DFT results

Crystal, Symmetry, Case, experiment, Functional, Remark, Result
CoNiSi2V2, #164, 2 + 2 superlattice, -, vdW-DF3-opt1, -, calculated band gap 0.0 eV
GaInPSb, #17, -, -, LDA, -, formation energy -0.1 eV/atom
Ga4S2SeTe, #156, 1 + 1 superlattice, -, PET-OMat-S+D3(BJ) (machine-learned potential), -, volume 24 Å³/atom
Ge2O8TiZr, #119, 1 + 1 superlattice, -, PBEsol, doubtful, mean electron effective mass 3.20 m_e
TiWSi2O8, Imm2, 1 + 1 superlattice, -, PET-OMat-S (machine-learned potential), -, volume 10 Å³/atom
S2SnTe2Zr, #8, -, -, rVV10, -, density of states within about 0.4 eV of the Fermi level 0.355 states/eV per atom
TaZn2Tl, P4/mmm, -, -, PBEsol, -, density of states within about 0.4 eV of the Fermi level 0.311 states/eV per atom; highest zone-centre vibration of the computed cell 195.4 cm⁻¹
Hf2RhZr3, #166, -, -, SevenNet-0 (machine-learned potential), -, shear modulus (Hill average) 14.97 GPa; Young's modulus (Hill average) 42.92 GPa; elastic constant C11 111.2 GPa; elastic constant C12 91.48 GPa; elastic constant C13 104.4 GPa; elastic constant C33 202.4 GPa
Co4Pt2Al3Ga3, Pmmm, 2 + 2 superlattice, -, r2SCAN, -, formation energy -0.5 eV/atom
AuCdY4Zn2, #10, 2 + 2 superlattice, -, LDA, -, density of states within about 0.4 eV of the Fermi level 0.840 states/eV per atom
C2CuK, #131, -, -, r2SCAN, -, formation energy 0.2 eV/atom
K2NbO6Ta, #160, 1 + 1 superlattice, KTa0.5Nb0.5O3 (alloy): band gap 3.6 eV, MS0, -, calculated band gap 2.9 eV
Y2Co3RuGe4, P-4m2, -, -, r2SCAN, -, calculated band gap 0.0 eV
aluminum niobate (AlNbO4), #227, -, -, PBEsol, -, mean electron effective mass 1.88 m_e
HfTiTe3, P21/m, -, -, PBEsol, -, lattice constant a 6.967 Å; lattice constant b 3.803 Å; lattice constant c 9.765 Å; density 8.071 g/cm³; mean distance to the nearest neighbour 2.761 Å; β of the conventional cell 104.3 °
Ca2InIrPd, #59, 2 + 2 superlattice, -, PBEsol, -, volume 22 Å³/atom
Ca4NiCo3, Pmm2, -, -, LDA, -, density of states within about 0.4 eV of the Fermi level 1.095 states/eV per atom; spin polarisation near the Fermi level -33.08 %; largest spin moment on one atom 0.786 μB
Co5Cu, #187, -, -, PBEsol, -, lattice constant a 2.459 Å; lattice constant c 12.03 Å; density 9.441 g/cm³; mean distance to the nearest neighbour 2.418 Å; mean distance from Cu to its 12 nearest neighbours 2.494 Å
Au4BiIn2Sb, #38, 1 + 1 superlattice, -, r2SCAN, -, formation energy -0.1 eV/atom
HNbSSe, #160, 2 + 2 superlattice, -, SevenNet-0+D3(BJ) (machine-learned potential), -, formation energy -0.8 eV/atom
Al2BiGaO6, #146, 1 + 1 superlattice, -, MACE-MPA-0 (machine-learned potential), -, bulk modulus 162 GPa
MnO2S2Sr2Zn, #156, -, -, rSCAN, -, net magnetic moment 0.6 μB/atom
GaLaNPd, #129, -, -, PET-OMat-S (machine-learned potential), -, volume 18 Å³/atom
LuS8Ta2Y, #10, 1 + 1 superlattice, -, rVV10, -, formation energy -1.5 eV/atom